Calculations on the reaction PhSH → SPh* + H* (by S-H scission, opening one of the surface's Si-O bonds; PhSH = benzenethiol) on methylated amorphous SiO2 (a model of SiOCH), with 2.8 Si-CH3 and 1.4 OH per nm² (1.45 nm² cell, gas at 10 Pa) with transition-state theory on optB88-vdW//r2SCAN+rVV10 (remark: r2SCAN+rVV10 missed its lab check on sticking probabilities; one patch of a glass that a learned potential made; the saddle may be that of another motion; the slab may have a lower form; with estimated vibrations) yield a log₁₀ of the net reaction rate per surface site (s⁻¹) at 150 °C, side reactions ignored of -16.8, a log₁₀ of the net reaction rate per surface site (s⁻¹) at 250 °C, side reactions ignored of -13.8, a log₁₀ of the net reaction rate per surface site (s⁻¹) at 350 °C, side reactions ignored of -11.8 and a log₁₀ of the net reaction rate per surface site (s⁻¹) at 450 °C, side reactions ignored of -10.3.